PBEsol predicts that the (100) surface of HfSiO4 in Pmn21 (film 7.5 angstroms in thickness) has a mean NN distance of 1.786 Å, a geometric slab thickness excluding atomic radii of 6.686 Å and a minimum interatomic distance of 1.615 Å. MACE-MPA-0+D3(BJ) (machine-learned potential) predicts that S substituting for N (next to 1 Al and 5 Sc) in Sc3AlN4 in I4/mmm (1 in 16) has a substitutional energy of 1.30 eV. HSE06@PBE gives the V_S⁰ defect (site 1 of 3) in a sheet of Sn2PtS3Se3 (27-atom supercell) (remark: doubtful) a conduction band minimum below the vacuum level of 5.14 eV. PBEsol predicts that the In_Si defect in Mo5B2Si in Fmmm (1 of 4 replaced) has a density of states N(E) averaged over approximately E_F ± 0.4 eV of 0.624 states/eV per atom.